{"formula": "monoclinic HfO2", "sg": "P2_1/c", "case": "carbon dopant on an oxygen site (C(O)), charge state +3, 3-fold coordinated O site, C1 symmetry", "xc": "RPBE at r2SCAN's lattice", "mean distance from C to 2 O neighbours (for the defect's C) [Å]": 1.406}
{"formula": "β-Ga2O3", "sg": "C2/m", "case": "interstitial C, charge +2, C1 symmetry", "xc": "HSE06 at r2SCAN's lattice", "mean distance from C to 2 O neighbours (for the defect's C) [Å]": 1.277}